amorphous ternary oxide containing indium and gallium in a mole ratio of 2 to 1, In atom (bonded to 5 O; 3.90 Å from the defect) at an O vacancy holding two H (charge 0; as two H on metals; the missing O was bonded to 1 In and 2 Ga; nearest metals Ga at 2.0 Å, Ga at 2.1 Å, In at 2.4 Å, In at 2.9 Å and Ga at 3.6 Å) by HSE06 on r2SCAN geometries (remark: such values missed their lab check, which had only other elements; a learned potential made the glass) → ¹¹⁵In quadrupolar coupling constant C_Q 175 MHz
amorphous ternary oxide containing indium and zinc in a mole ratio of 1 to 1, In atom (bonded to 5 O; 3.83 Å from the defect) at an O vacancy holding one H (charge +1; as H on metal; the missing O was bonded to 1 In and 2 Zn; nearest metals Zn at 1.8 Å, Zn at 1.9 Å, In at 2.4 Å, In at 3.4 Å and Zn at 3.5 Å) by LAK on r2SCAN geometries (remark: such values missed their lab check, which had only other elements; a learned potential made the glass) → ¹¹⁵In quadrupolar coupling constant C_Q 174 MHz
amorphous ternary oxide containing indium and zinc in a mole ratio of 2 to 1, In atom (bonded to 5 O; to 6 O without the defect; 2.62 Å from the defect) at an O vacancy holding two H (charge +2; as one H on metal and a hydroxyl; the missing O was bonded to 4 In; nearest metals In at 1.9 Å, In at 2.0 Å, In at 2.4 Å, In at 2.6 Å and In at 3.3 Å) by HSE06 on r2SCAN geometries (remark: such values missed their lab check, which had only other elements; a learned potential made the glass; includes a lasting rearrangement of the glass; the sign means little, as η is near 1) → ¹¹⁵In quadrupolar coupling constant C_Q 188 MHz
amorphous In<sub>2</sub>O<sub>3</sub>, In atom (bonded to 5 O at 2.03 to 2.46 Å), defect-free, quenched sample 7 by r2SCAN with semicore states (remark: such values missed their lab check, which had only other elements; a learned potential made the glass) → ¹¹⁵In quadrupolar coupling constant C_Q 298 MHz
amorphous ternary oxide containing indium and zinc in a mole ratio of 5 to 1, In atom (neighbours O at 2.07, 2.09, 2.09 and 2.12 Å; nearest metal In at 3.21 Å; 2.21 Å from the defect) at an O vacancy (charge +2; the missing O was bonded to 3 In; nearest metals In at 2.2 Å, In at 2.4 Å, In at 2.7 Å, Zn at 2.9 Å and In at 3.4 Å) by HSE06 on r2SCAN geometries (remark: such values missed their lab check, which had only other elements; a learned potential made the glass) → ¹¹⁵In quadrupolar coupling constant C_Q 393 MHz, asymmetry parameter η of the electric field gradient tensor 0.42
amorphous In-Ga oxide (In:Ga = 1:1), In atom (bonded to 6 O at 2.10 to 2.38 Å), defect-free, quenched sample 5 by LAK on r2SCAN geometries (remark: such values missed their lab check, which had only other elements; a learned potential made the glass) → ¹¹⁵In quadrupolar coupling constant C_Q 181 MHz
amorphous In-Ga-Zn-O (In:Ga:Zn = 3:2:1), In atom (bonded to 5 O; 2.55 Å from the defect) at an O vacancy holding one H (charge +1; as H on metal; the missing O was bonded to 1 In and 2 Ga; nearest metals Ga at 1.7 Å, Ga at 2.1 Å, In at 2.5 Å, Ga at 3.0 Å and Zn at 3.6 Å) by HSE06 on r2SCAN geometries (remark: such values missed their lab check, which had only other elements; a learned potential made the glass) → ¹¹⁵In quadrupolar coupling constant C_Q 141 MHz
amorphous In-Ga oxide (In:Ga = 1:2), In atom (bonded to 5 O and 1 H; to 5 O without the defect; 2.05 Å from the defect) at an O vacancy holding one H (charge +1; as H on metal; the missing O was bonded to 1 In and 2 Ga; nearest metals Ga at 1.8 Å, Ga at 1.9 Å, In at 2.1 Å, Ga at 3.0 Å and Ga at 3.3 Å) by LAK on r2SCAN geometries (remark: such values missed their lab check, which had only other elements; a learned potential made the glass) → ¹¹⁵In quadrupolar coupling constant C_Q 272 MHz
amorphous In-Ga-Zn oxide (In:Ga:Zn = 10:1:1), In atom (bonded to 6 O; 3.62 Å from the defect) at interstitial H (charge +1; as a hydroxyl; nearest metals In at 2.7 Å, In at 2.7 Å, In at 2.9 Å, Zn at 3.1 Å and In at 3.1 Å) by HSE06 on r2SCAN geometries (remark: such values missed their lab check, which had only other elements; a learned potential made the glass) → ¹¹⁵In quadrupolar coupling constant C_Q 137 MHz
amorphous In-Ga-Zn oxide (In:Ga:Zn = 4:1:1), In atom (bonded to 6 O at 2.12 to 2.34 Å), defect-free, quenched sample 6 by LAK on r2SCAN geometries (remark: such values missed their lab check, which had only other elements; a learned potential made the glass) → ¹¹⁵In quadrupolar coupling constant C_Q -188 MHz
amorphous In-Ga-Zn-O (In:Ga:Zn = 5:1:6), In atom (bonded to 6 O; 2.81 Å from the defect) at interstitial H (charge +1; as a hydroxyl; nearest metals In at 2.6 Å, Zn at 2.7 Å, In at 2.8 Å, In at 2.8 Å and Ga at 2.9 Å) by r2SCAN (remark: such values missed their lab check, which had only other elements; a learned potential made the glass) → ¹¹⁵In quadrupolar coupling constant C_Q 150 MHz, asymmetry parameter η of the electric field gradient tensor 0.15
amorphous In-Ga-Zn oxide (In:Ga:Zn = 2:3:1), In atom (bonded to 5 O; 3.08 Å from the defect) at an O vacancy holding one H (charge -1; as H on metal; the missing O was bonded to 2 In and 2 Ga; nearest metals Ga at 1.8 Å, In at 2.4 Å, Ga at 2.5 Å, In at 3.1 Å and In at 3.3 Å) by LAK on r2SCAN geometries (remark: such values missed their lab check, which had only other elements; a learned potential made the glass; it may ionize in a larger cell; metals trap two of the electrons, and in HSE06 such forms are almost never as stable as charge +1) → ¹¹⁵In quadrupolar coupling constant C_Q 324 MHz